Computed values

aqueous cleavage of the Si-N bond of Si(OPO(OH)2)(OH)2-NHSiH3 (a cluster model of nitride in phosphoric acid) by F⁻ with NH4⁺, 3 additional explicit water molecules, 1 M preassociated etchant, associative pathway; ωB97M-V/C-PCM//B3LYP-D4 (remark: this method missed its lab check); Gibbs free energy of the reactant complex relative to the separated reactants at 25 °C: -30.7 kJ mol⁻¹; free energy of the Si–F bond-forming transition state TS1 relative to the isolated reactants at 25 °C: 15.6 kJ mol⁻¹; relative Gibbs energy of the intermediate adduct (25 °C, separated reactants taken as zero): -46.1 kJ mol⁻¹; ΔG_TS2 relative to the free reactants (Si-N breaking, T = 25 °C): -36.0 kJ mol⁻¹; G_rel of the product complex (25 °C, reference: infinitely separated reactants): -50.4 kJ mol⁻¹
the aqueous cleavage of the Ge-O bond of GeH2(GeH3)-OH (a cluster model of germanium) by water, 3 further explicit waters, in pure water, associative path; ωB97M-V/SMD//B3LYP-D4 (remark: this method missed its lab check); Gibbs free energy of the reactant complex relative to the separated reactants at 25 °C: 15.1 kJ mol⁻¹; relative Gibbs energy of the intermediate adduct (25 °C, separated reactants taken as zero): 101.8 kJ mol⁻¹; G_rel of the product complex (25 °C, reference: infinitely separated reactants): 17.4 kJ mol⁻¹
the aqueous cleavage of the Si-O bond of Si(OH)F2-OSiH3 (a cluster model of SiO2) by acid hydrolysis with H3O⁺, 6 further explicit waters, etchant at 1 mol/L, associative path; LC-ωPBE-D3(BJ)/SMD//B3LYP-D4 (remark: this method missed its lab check; probably too high, as the hydronium must stay beside the bond); Gibbs free energy of the reactant complex relative to the separated reactants at 25 °C: 26.1 kJ mol⁻¹; free energy of the Si–O bond-forming transition state TS1 relative to the isolated reactants at 25 °C: 51.3 kJ mol⁻¹; ΔG for forming the first intermediate, an adduct, from the separate reactants at 25 °C: 33.1 kJ mol⁻¹; Gibbs free energy of the second transition state (H transfer) relative to the separated reactants at 25 °C: 42.1 kJ mol⁻¹; relative Gibbs energy of the adduct INT2 (25 °C, separated reactants as zero): 33.7 kJ mol⁻¹; free energy of the H-transfer transition state TS3 relative to the isolated reactants at 25 °C: 59.0 kJ mol⁻¹
the aqueous oxidation of the Si-Ge bond of Si(OH)2-Ge on an edge of a ten-atom cage cut from silicon and capped with H, as on a (100) face, with Si elsewhere (a cluster model of SiGe) by H2O2, 3 further explicit waters, etchant at 1 mol/L, multistep oxidation; LC-ωPBE-D3(BJ)/SMD//B3LYP-D4 (remark: this method missed its lab check); Gibbs free energy of the reactant complex relative to the separated reactants at 25 °C: 15.2 kJ mol⁻¹; ΔG for forming the first intermediate, an adduct, from the separate reactants at 25 °C: 70.3 kJ mol⁻¹; Gibbs energy ΔG at 25 °C of transition state 2 (2 hydrogen transfers) referenced to infinitely separated reactants: 74.9 kJ mol⁻¹; relative Gibbs energy of the adduct INT2 (25 °C, separated reactants as zero): 51.4 kJ mol⁻¹; Gibbs energy of the third transition state relative to the separated reactants (Ge-O forms, Si-Ge breaks, O-O breaks and 3 H transfers, 25 °C): 102.1 kJ/mol; G_rel of the product complex (25 °C, reference: infinitely separated reactants): -425.9 kJ mol⁻¹
the aqueous cleavage of the Al-N bond of AlCl2(H2O)-NHAl(OH)2(H2O) (a cluster model of AlN) by HCl, 3 further explicit waters, etchant at 1 mol/L, its parts already together, a path on which the metal first binds the new group; LC-ωPBE-D3(BJ)/SMD//B3LYP-D4 (remark: this method missed its lab check; a structure keeps a stray imaginary mode; includes the metal's uptake of water; the metal may hold too few waters; forms with a further bridge, which can be much lower, were left out); Gibbs free energy of the reactant complex relative to the separated reactants at 25 °C: -39.9 kJ mol⁻¹
H3PO4-facilitated water attack on cluster-modeled SiO2 (Si(OH)3-OSi(OSiH3)3) with Si-O bond rupture in an aqueous medium, 1 M etchant, 3 more waters treated explicitly, associative channel; PBE0-D3(BJ)/SMD//B3LYP-D4 (remark: this method missed its lab check); Gibbs free energy of the reactant complex relative to the separated reactants at 25 °C: 5.9 kJ mol⁻¹; free energy of the Si–O bond-forming transition state TS1 relative to the isolated reactants at 25 °C: 65.6 kJ mol⁻¹; relative Gibbs energy of the intermediate adduct (25 °C, separated reactants taken as zero): 53.5 kJ mol⁻¹; ΔG(TS2, Si–O cleavage + 2 H transfers) vs. separated reactants at 25 °C: 64.0 kJ mol⁻¹; G_rel of the product complex (25 °C, reference: infinitely separated reactants): 23.2 kJ mol⁻¹
Si–N bond cleavage in the silicon nitride cluster model Si(NH2)F2-N(SiH3)2 by HF with HCl in aqueous solution, 3 additional explicit water molecules, 1 M preassociated etchant, associative pathway; r2SCAN-D4/SMD//B3LYP-D4 (remark: this method missed its lab check); Gibbs free energy of the reactant complex relative to the separated reactants at 25 °C: 15.0 kJ mol⁻¹; ΔG for forming the first intermediate, an adduct, from the separate reactants at 25 °C: -39.1 kJ mol⁻¹; ΔG_TS2 (Si-O bond forming + H transfer, T = 25 °C, relative to the free reactants): -34.5 kJ mol⁻¹; relative Gibbs energy of the adduct INT2 (25 °C, separated reactants as zero): -39.0 kJ mol⁻¹; relative Gibbs energy of intermediate 3 (adduct, 25 °C, separated reactants = 0): -86.4 kJ mol⁻¹; free energy of the H-transfer transition state TS4 relative to the isolated reactants at 25 °C: -70.5 kJ mol⁻¹
the aqueous cleavage of the Si-Si bond of SiH(OSiH3)(SiH3)-SiH3 (a cluster model of silicon's native oxide) by water (helped by NH3), 3 further explicit waters, etchant at 1 mol/L, associative path; ωB97M-V/C-PCM//B3LYP-D4 (remark: this method missed its lab check); Gibbs free energy of the reactant complex relative to the separated reactants at 25 °C: 41.3 kJ mol⁻¹; Gibbs free energy of the first transition state (Si-O bond formation and H transfer) relative to the separated reactants at 25 °C: 46.9 kJ mol⁻¹; ΔG for forming the first intermediate, an adduct, from the separate reactants at 25 °C: 46.2 kJ mol⁻¹; Gibbs energy change from the separated reactants to transition state 2 (Si–Si bond scission) at 25 °C: 60.8 kJ mol⁻¹; G(INT2) − G(separated reactants) at 25 °C (bond broken, new group on the center): 45.6 kJ mol⁻¹; free energy of the H-transfer transition state TS3 relative to the isolated reactants at 25 °C: 49.1 kJ mol⁻¹
hydrolytic cleavage of the germanium–silicon bond of the SiGe model compound GeH(SiH3)(OH)-SiH3 by H3O⁺ in aqueous acid, 3 additional explicit water molecules, 1 M etchant, direct pathway without adduct formation; ωB97M-V/SMD//B3LYP-D4 (remark: this method missed its lab check; probably too high, as the hydronium must stay beside the bond); Gibbs free energy of the reactant complex relative to the separated reactants at 25 °C: 20.6 kJ mol⁻¹; G_rel of the product complex (25 °C, reference: infinitely separated reactants): 7.6 kJ mol⁻¹
H3O⁺-assisted cleavage of the Si–O bond by H3PO4 in water for the Si(OSiH3)2(OH)-OH cluster model of SiO2, 3 additional explicit water molecules, 1 M preassociated etchant, associative pathway; r2SCAN-D4/SMD//B3LYP-D4 (remark: this method missed its lab check); Gibbs free energy of the reactant complex relative to the separated reactants at 25 °C: 24.7 kJ mol⁻¹; free energy of the Si–O bond-forming transition state TS1 relative to the isolated reactants at 25 °C: 73.6 kJ mol⁻¹; ΔG for forming the first intermediate, an adduct, from the separate reactants at 25 °C: 49.4 kJ mol⁻¹; relative Gibbs energy of the adduct INT2 (25 °C, separated reactants as zero): 60.4 kJ mol⁻¹; ΔG_TS2 relative to the free reactants (Si-O breaking, T = 25 °C): 61.9 kJ mol⁻¹; G_rel of the product complex (25 °C, reference: infinitely separated reactants): 16.8 kJ mol⁻¹
rupture of the Al-N linkage in the Al(OH)2(H2O)-NHAl(OH)2(H2O) cluster (a model of AlN) by H2O2 with its O-O bond intact, in water, pathway with the entering group first bound to the metal, at 1 M etchant with 3 more explicit waters; PBE0-D3(BJ)/SMD//B3LYP-D4 (remark: this method missed its lab check; includes the metal's uptake of water; the metal may hold too few waters; forms with a further bridge, which can be much lower, were left out); Gibbs free energy of the reactant complex relative to the separated reactants at 25 °C: -13.8 kJ mol⁻¹; Gibbs activation energy ΔG‡ of TS1 measured from the separate reactants (2 H transfers with formation of the Al-O bond, 25 °C): 34.4 kJ mol⁻¹; Gibbs free energy change from the separated reactants to the bond-intact intermediate bearing a new non-water ligand on the metal center at 25 °C: -2.6 kJ mol⁻¹; ΔG(separated reactants → TS2) for Al–N bond cleavage with transfer of hydrogen at 25 °C: 53.8 kJ mol⁻¹; G_rel of the product complex (25 °C, reference: infinitely separated reactants): -36.3 kJ mol⁻¹
H2O2-induced Ge–Si bond oxidation with F⁻ participation in aqueous medium for a cluster mimicking SiGe (GeH3-SiH3), 3 more explicit waters, c(etchant) = 1 mol/L, etchant preassembled, oxidation in multiple steps; ωB97M-V/C-PCM//B3LYP-D4 (remark: this method missed its lab check); Gibbs free energy of the reactant complex relative to the separated reactants at 25 °C: 34.2 kJ mol⁻¹; free energy of the Si–F bond-forming transition state TS1 relative to the isolated reactants at 25 °C: 45.5 kJ mol⁻¹; IM1 Gibbs energy minus the sum of the isolated reactant Gibbs energies (bond unbroken, T = 25 °C): 38.0 kJ mol⁻¹; second-intermediate free energy ΔG measured from the separate reactants at 25 °C (bond ruptured, nothing bound in its place): 46.2 kJ mol⁻¹; Gibbs free energy of INT3 relative to separated reactants (bond broken, nothing in its place, 25 °C): 41.6 kJ mol⁻¹; Gibbs energy of the fourth transition state relative to the separated reactants (Ge-O forms and O-O breaks, 25 °C): 90.0 kJ/mol
the aqueous cleavage of the Hf-O bond of Hf(OSiH3)2(OH)-OSiH3 (a cluster model of a silicate of Hf) by water, 3 further explicit waters, in pure water, hydrolysis; ωB97M-V/SMD//B3LYP-D4 (remark: this method missed its lab check; includes the metal's uptake of water; the metal may hold too few waters; forms with a further bridge, which can be much lower, were left out); Gibbs free energy of the reactant complex relative to the separated reactants at 25 °C: -44.5 kJ mol⁻¹; free energy change from the separate reactants to the Hf-O bond-breaking transition state at 25 °C: 15.6 kJ mol⁻¹; G_rel of the product complex (25 °C, reference: infinitely separated reactants): -19.1 kJ mol⁻¹
breaking of the Si-N bond by H2PO4⁻(aq) in SiN_x modeled as the cluster Si(NH2)2(OH)-NH2, 1 M etchant, 3 more waters treated explicitly, associative channel; ωB97M-V/SMD//B3LYP-D4 (remark: this method missed its lab check); Gibbs free energy of the reactant complex relative to the separated reactants at 25 °C: 9.5 kJ mol⁻¹; free energy of the Si–O bond-forming transition state TS1 relative to the isolated reactants at 25 °C: 26.0 kJ mol⁻¹; relative Gibbs energy of the intermediate adduct (25 °C, separated reactants taken as zero): -27.9 kJ mol⁻¹; ΔG_TS2 relative to the free reactants (Si-N breaking, T = 25 °C): -13.8 kJ mol⁻¹; G_rel of the product complex (25 °C, reference: infinitely separated reactants): -71.7 kJ mol⁻¹
the aqueous cleavage of the Si-O bond of SiF3-OSn(OH)3 (a cluster model of a silicate of Sn) by H3PO4, 3 further explicit waters, etchant at 1 mol/L, associative path; ωB97M-V/C-PCM//B3LYP-D4 (remark: this method missed its lab check; includes the metal's uptake of water; the metal may hold too few waters; forms with a further bridge, which can be much lower, were left out); Gibbs free energy of the reactant complex relative to the separated reactants at 25 °C: -50.6 kJ mol⁻¹; free energy of the Si–O bond-forming transition state TS1 relative to the isolated reactants at 25 °C: -15.5 kJ mol⁻¹; ΔG for forming the first intermediate, an adduct, from the separate reactants at 25 °C: -52.6 kJ mol⁻¹; Gibbs energy ΔG at 25 °C of transition state 2 (2 hydrogen transfers) referenced to infinitely separated reactants: -5.1 kJ mol⁻¹; relative Gibbs energy of the adduct INT2 (25 °C, separated reactants as zero): -29.8 kJ mol⁻¹; ΔG‡ for Si-O bond formation via TS3 measured from the separated reactants at 25 °C: -18.0 kJ mol⁻¹
the aqueous cleavage of the Sn-O bond of Sn(OH)-OSnOH (a cluster model of SnO) by F⁻, 3 further explicit waters, etchant at 1 mol/L, a path on which the metal first binds the new group; r2SCAN-D4/SMD//B3LYP-D4 (remark: this method missed its lab check; includes the metal's uptake of water; the metal may hold too few waters; forms with a further bridge, which can be much lower, were left out); Gibbs free energy of the reactant complex relative to the separated reactants at 25 °C: -64.8 kJ mol⁻¹; free energy of the Sn–F bond-forming transition state TS1 relative to the isolated reactants at 25 °C: -44.0 kJ mol⁻¹; Gibbs free energy change from the separated reactants to the bond-intact intermediate bearing a new non-water ligand on the metal center at 25 °C: -88.3 kJ mol⁻¹; ΔG_TS2 relative to the free reactants (Sn-O breaking, T = 25 °C): -64.4 kJ mol⁻¹; G_rel of the product complex (25 °C, reference: infinitely separated reactants): -69.9 kJ mol⁻¹
In(OH)2(H2O)–PH2 + H2O (aqueous In–P cleavage, InP cluster model), hydrolysis in pure water, 3 additional explicit water molecules; r2SCAN-D4/SMD//B3LYP-D4 (remark: this method missed its lab check; includes the metal's uptake of water; the metal may hold too few waters); Gibbs free energy of the reactant complex relative to the separated reactants at 25 °C: -18.9 kJ mol⁻¹; G_rel of the product complex (25 °C, reference: infinitely separated reactants): 17.6 kJ mol⁻¹
HF2⁻ etching of the Si-H bond of the Si(CH3)3-H cluster (model for H-rich SiC or SiCO) in water, 3 additional explicit water molecules, 1 M etchant, direct pathway without adduct formation; PBE0-D3(BJ)/SMD//B3LYP-D4 (remark: this method missed its lab check); Gibbs free energy of the reactant complex relative to the separated reactants at 25 °C: 26.3 kJ mol⁻¹; G(TS) − ΣG(isolated reactants) at 25 °C for Si–F formation and Si–H scission with H transfer: 100.3 kJ mol⁻¹; G_rel of the product complex (25 °C, reference: infinitely separated reactants): -43.6 kJ mol⁻¹
hydrolysis of the Si–F bond in Si(SiH3)3–F (a cluster model of halogen-etched silicon) in aqueous solution, in neat water with 4 additional explicit waters, associative route; ωB97M-V/SMD//B3LYP-D4 (remark: this method missed its lab check); Gibbs free energy of the reactant complex relative to the separated reactants at 25 °C: 21.6 kJ mol⁻¹; ΔG for forming the first intermediate, an adduct, from the separate reactants at 25 °C: 27.9 kJ mol⁻¹; relative Gibbs energy of the adduct INT2 (25 °C, separated reactants as zero): 73.9 kJ mol⁻¹; G_rel of the product complex (25 °C, reference: infinitely separated reactants): 34.7 kJ mol⁻¹
reaction GeH3-OH + H2O (Ge–O cleavage, aq), in neat water with 3 additional explicit waters, associative route; ωB97M-V/SMD//B3LYP-D4 (remark: this method missed its lab check); Gibbs free energy of the reactant complex relative to the separated reactants at 25 °C: 14.3 kJ mol⁻¹; relative Gibbs energy of the intermediate adduct (25 °C, separated reactants taken as zero): 98.3 kJ mol⁻¹; ΔG(TS2, Ge–O cleavage + 2 H transfers) vs. separated reactants at 25 °C: 99.7 kJ mol⁻¹; G_rel of the product complex (25 °C, reference: infinitely separated reactants): 12.5 kJ mol⁻¹
H3O⁺-assisted cleavage of the Si–Ge bond by HF in water for the Si(OH)3-GeH3 cluster model of SiGe, 3 additional explicit water molecules, 1 M preassociated etchant, associative pathway; ωB97M-V/C-PCM//B3LYP-D4 (remark: this method missed its lab check); Gibbs free energy of the reactant complex relative to the separated reactants at 25 °C: 17.8 kJ mol⁻¹; Gibbs activation energy ΔG‡ of TS1 measured from the separate reactants (2 H transfers with formation of the Si-F bond, 25 °C): 68.5 kJ mol⁻¹; ΔG for forming the first intermediate, an adduct, from the separate reactants at 25 °C: 54.8 kJ mol⁻¹; ΔG_TS2 relative to the free reactants (Si-Ge breaking, T = 25 °C): 90.9 kJ mol⁻¹; G(INT2) − G(separated reactants) at 25 °C (bond broken, new group on the center): 81.3 kJ mol⁻¹; G_rel of the product complex (25 °C, reference: infinitely separated reactants): -90.8 kJ mol⁻¹
wet-etch step in which aqueous HF2⁻ breaks the Si-Ge bond of the SiGe cluster model Si(GeH3)(OH)2-GeH3, 1 M etchant, 2 more waters treated explicitly, associative channel; LC-ωPBE-D3(BJ)/SMD//B3LYP-D4 (remark: this method missed its lab check); Gibbs free energy of the reactant complex relative to the separated reactants at 25 °C: 17.9 kJ mol⁻¹; free energy of the Si–F bond-forming transition state TS1 relative to the isolated reactants at 25 °C: 52.7 kJ mol⁻¹; ΔG for forming the first intermediate, an adduct, from the separate reactants at 25 °C: 35.5 kJ mol⁻¹; ΔG_TS2 relative to the free reactants (Si-Ge breaking, T = 25 °C): 58.9 kJ mol⁻¹; G(INT2) − G(separated reactants) at 25 °C (bond broken, new group on the center): 37.3 kJ mol⁻¹; free energy at 25 °C of the third activated complex (3 hydrogen transfers) with the separated reactants taken as zero: 40.6 kJ mol⁻¹
hydrolytic cleavage of the silicon–nitrogen bond of the SiCN model compound SiF3-NHSi(CH3)3 by H3O⁺ in aqueous acid, 1 M etchant, 3 more waters treated explicitly, associative channel; ωB97M-V/SMD//B3LYP-D4 (remark: this method missed its lab check; probably too high, as the hydronium must stay beside the bond); Gibbs free energy of the reactant complex relative to the separated reactants at 25 °C: 35.9 kJ mol⁻¹; ΔG for forming the first intermediate, an adduct, from the separate reactants at 25 °C: 52.5 kJ mol⁻¹; relative Gibbs energy of the adduct INT2 (25 °C, separated reactants as zero): 6.7 kJ mol⁻¹; free energy of the H-transfer transition state TS3 relative to the isolated reactants at 25 °C: 13.3 kJ mol⁻¹; relative Gibbs energy of intermediate 3 (adduct, 25 °C, separated reactants = 0): -4.5 kJ mol⁻¹; ΔG(separated reactants → TS4) at 25 °C (H transfer with Si–N bond breaking): 37.3 kJ mol⁻¹
the aqueous oxidation of the Si-Si bond of SiH(OH)-Si on an edge of a ten-atom cage cut from silicon and capped with H, as on a (100) face (a cluster model of silicon) by H2O2 with HF, 3 further explicit waters, etchant at 1 mol/L, its parts already together, multistep oxidation; ωB97M-V/SMD//B3LYP-D4 (remark: this method missed its lab check); Gibbs free energy of the reactant complex relative to the separated reactants at 25 °C: 15.1 kJ mol⁻¹; Gibbs activation energy ΔG‡ of TS1 measured from the separate reactants (5 H transfers with formation of the Si-O bond, 25 °C): 58.6 kJ mol⁻¹; relative Gibbs energy of the intermediate adduct (25 °C, separated reactants taken as zero): 36.1 kJ mol⁻¹; ΔG(TS2) vs. separated reactants (Si–O forming, Si–Si and O–O breaking, 3 H transfers, 25 °C): 73.8 kJ mol⁻¹; G_rel of the product complex (25 °C, reference: infinitely separated reactants): -485.8 kJ mol⁻¹